DFT results

(11$\bar{2}$0)-oriented rhombohedral KO$_{3}$I surface, film 6.2 angstroms in thickness
functional: DFT (PBEsol)
ionization potential: 6.17 eV